SnGeSTe (space group R3m), +3.38% shear strain between [1-100] and [0001]; r2SCAN+rVV10; hole mass (harmonic mean over directions) 0.102 m_e; energy relative to the unstrained cell 3.186 meV/atom; shear stress 1.155 GPa